DFT results

PBE run on ordered Mg0.6Zn0.4S (Immm), -1% uniaxial strain along [010] finished: conduction-band effective mass = 0.29 m_0
r2SCAN+rVV10 run on HfWO5 (I4mm) finished: conduction-band effective mass = 0.48 m_0
PBEsol run on 2H-SiC, +1.5% shear strain between [1-100] and [0001] finished: conduction-band effective mass = 0.35 m_0 [measured: unstrained SiC (alpha, wurtzite, P63mc): electron mass = 0.6 m_e (300 K)]
PBEsol run on Si2GeO6 (C2), -3% biaxial strain in the (001) plane, other dimensions held finished: conduction-band effective mass = 0.51 m_0
PW91 run on CuAuReCl6 (R3) (remark: doubtful: the gap is so narrow that the bands may be inverted) finished: conduction-band effective mass = 1.17 m_0
PBEsol run on NaAgCl2 (Amm2) finished: conduction-band effective mass = 0.30 m_0
r²SCAN run on ordered Si0.375Ge0.625 (P-43m) finished: conduction-band effective mass = 0.12 m_0
PBE run on elpasolite Cs2AgInCl6 finished: conduction-band effective mass = 0.27 m_0